{"formula": "thermal ALD of TiSi2 on Si-terminated C54-TiSi2(111) from Ti(CH3)Cl3, then Si3H8", "case": "doses: 10 Pa for 2 s then 100 Pa for 10 s, with 5 s purges", "xc": "a mean-field microkinetic model on r2SCAN+rVV10//rev-vdW-DF2 (worse than guessing on published processes)", "remark": "this model missed its lab check; the model has no sink for the precursor's carbon, so any that stays limits growth; saturation is unsure, as dense layers rebuild the surface; no growth of TiSi2, with solid C favoured; that may be false, as this functional puts deposition too far uphill", "net number of Si atoms deposited per unit area per cycle at 100 °C [atoms/nm²]": 0.00, "net number of Ti atoms deposited per unit area per cycle at 100 °C [atoms/nm²]": 0.00}
{"formula": "thermal atomic layer deposition of WSi2 from W(C6H6)2 followed by Si2H6 on the Si-terminated (112) surface of tetragonal WSi2", "case": "doses: 10 Pa for 2 s then 100 Pa for 10 s, with 5 s purges", "xc": "a mean-field microkinetic model on optB88-vdW//rev-vdW-DF2 (worse than guessing on published processes)", "remark": "this model missed its lab check; the model has no sink for the precursor's carbon, so any that stays limits growth; saturation is unsure, as dense layers rebuild the surface; no growth of WSi2, with solid SiC favoured; that may be false, as this functional puts deposition too far uphill; the lack of growth may be false, as a ligand can't leave in the model", "net number of Si atoms deposited per unit area per cycle at 100 °C [atoms/nm²]": 0.00, "net number of W atoms deposited per unit area per cycle at 100 °C [atoms/nm²]": 0.00, "net number of Si atoms deposited per unit area per cycle at 200 °C [atoms/nm²]": 0.00, "net number of W atoms deposited per unit area per cycle at 200 °C [atoms/nm²]": 0.00}
{"formula": "TaSi2-on-TaSi2(10-12) thermal ALD (Si-terminated starting surface, TaBr5 pulse, then SiCl4 pulse, then H2 pulse)", "case": "doses: 10 Pa for 2 s then 100 Pa for 10 s then 100 Pa for 10 s, with 5 s purges", "xc": "a mean-field microkinetic model on RPBE//rev-vdW-DF2 (worse than guessing on published processes)", "remark": "this model missed its lab check; some by-products' volatility is assumed; no growth of TaSi2; that may be false, as this functional puts deposition too far uphill", "net number of Si atoms deposited per unit area per cycle at 100 °C [atoms/nm²]": 0.00, "net number of Ta atoms deposited per unit area per cycle at 100 °C [atoms/nm²]": 0.00, "net number of Si atoms deposited per unit area per cycle at 200 °C [atoms/nm²]": 0.00, "net number of Ta atoms deposited per unit area per cycle at 200 °C [atoms/nm²]": 0.00}
{"formula": "thermal ALD of TiSi on Si-terminated TiSi(210) (axes b < c < a) from TiBr4, then SiH4, then H2", "case": "doses: 10 Pa for 2 s then 100 Pa for 10 s then 100 Pa for 10 s, with 5 s purges", "xc": "a mean-field microkinetic model on r2SCAN+rVV10//rev-vdW-DF2 (worse than guessing on published processes)", "remark": "this model missed its lab check; some by-products' volatility is assumed; no growth of TiSi; that may be false, as this functional puts deposition too far uphill", "net number of Si atoms deposited per unit area per cycle at 400 °C [atoms/nm²]": 0.00, "net number of Ti atoms deposited per unit area per cycle at 400 °C [atoms/nm²]": 0.00}